Relaxed structures from a DFT study of the aqueous cleavage of the Ge-Si bond of GeH(OH)2-SiH3 (a cluster model of SiGe) by F⁻ with NH4⁺; 3 further explicit waters, its parts already together

They can include metastable forms and fragments. Learned potentials proposed many of the starting structures.

The reactants' complex (1 F, 1 Ge, 16 H, 1 N, 5 O and 1 Si atoms, singlet), relaxed in B3LYP-D4 in a continuum of water:
25
pbc="F F F"
O 0.778 -0.506 1.601
Ge 0.252 1.231 1.506
O 0.399 1.758 -0.228
Si -2.032 1.465 2.21
F -0.635 -1.887 -1.688
N 1.85 -1.36 -0.922
O -1.268 -2.129 0.816
O 2.629 1.295 -1.699
O -1.449 0.558 -1.805
H 0.027 -1.125 1.405
H 1.365 2.009 2.219
H -0.306 1.348 -0.8
H -2.911 0.878 1.17
H -2.231 0.761 3.5
H -2.34 2.908 2.371
H 2.233 -0.513 -1.388
H 1.689 -1.122 0.077
H 0.908 -1.613 -1.332
H 2.507 -2.14 -1.006
H -1.063 -2.11 -0.163
H -1.19 -3.058 1.078
H 2.449 1.616 -2.595
H 1.833 1.555 -1.166
H -2.318 0.587 -1.379
H -1.175 -0.405 -1.781

The products' complex (1 F, 1 Ge, 16 H, 1 N, 5 O and 1 Si atoms, singlet), relaxed in B3LYP-D4 in a continuum of water:
25
pbc="F F F"
O -1.557 -0.977 0.686
Ge -1.584 0.791 0.976
O -0.105 1.608 0.638
Si 0.621 -1.927 3.2
F -2.767 1.373 -0.272
N 0.056 2.41 -1.9
O -0.569 -0.039 -3.218
O 2.039 0.234 0.027
O 0.428 -1.552 -1.158
H -0.87 -1.242 0.029
H -2.3 1.03 2.304
H 1.233 0.756 0.343
H 1.58 -2.295 4.273
H 0.528 -0.45 3.124
H -0.708 -2.5 3.524
H -0.188 1.569 -2.47
H -0.594 3.172 -2.113
H 1.008 2.714 -2.13
H -0.012 2.14 -0.858
H -1.527 -0.18 -3.234
H -0.232 -0.655 -2.522
H 2.479 -0.078 0.832
H 1.107 -2.471 1.91
H 1.137 -0.992 -0.737
H 0.8 -2.441 -1.254

An intermediate (1 F, 1 Ge, 16 H, 1 N, 5 O and 1 Si atoms, singlet), relaxed in B3LYP-D4 in a continuum of water:
25
pbc="F F F"
O 2.765 0.112 0.435
Ge 1.486 1.291 -0.355
O 1.032 0.038 -1.633
Si 0.14 1.567 1.599
F -0.071 2.399 -1.264
N -0.216 -2.139 -0.407
O -2.473 1.39 -1.382
O 1.673 -1.986 1.716
O -2.816 -1.031 -0.151
H 3.46 -0.151 -0.188
H 2.45 2.349 -0.919
H 0.379 0.446 -2.224
H 0.792 1.001 2.808
H -1.163 0.886 1.401
H -0.103 3.015 1.825
H 0.327 -2.217 0.479
H 0.257 -1.404 -0.987
H -0.222 -3.038 -0.897
H -1.194 -1.822 -0.224
H -1.555 1.778 -1.357
H -2.714 1.364 -2.32
H 2.121 -1.209 1.277
H 1.417 -1.667 2.595
H -2.689 -0.148 -0.584
H -3.082 -0.826 0.757

An intermediate (1 F, 1 Ge, 16 H, 1 N, 5 O and 1 Si atoms, singlet), relaxed in B3LYP-D4 in a continuum of water:
25
pbc="F F F"
O 0.048 2.347 0.867
Ge -0.972 2.087 -0.547
O -1.448 0.386 -0.758
Si -2.59 -0.827 2.089
F 0.091 2.298 -1.98
N 0.572 -1.378 -1.649
O 2.036 0.554 0.96
O 0.555 -1.791 1.158
O 2.442 0.777 -1.814
H 0.784 1.671 0.943
H -2.072 3.128 -0.661
H -1.673 -0.066 0.121
H -3.816 -1.711 1.916
H -3.303 0.459 2.483
H -2.192 -1.283 3.486
H -0.258 -0.758 -1.53
H 0.414 -2.076 -2.381
H 0.727 -1.832 -0.73
H 1.387 -0.778 -1.878
H 2.312 0.584 0.018
H 1.581 -0.312 1.068
H -0.375 -1.484 1.333
H 0.736 -2.467 1.829
H 3.237 1.011 -2.317
H 1.776 1.459 -2.025
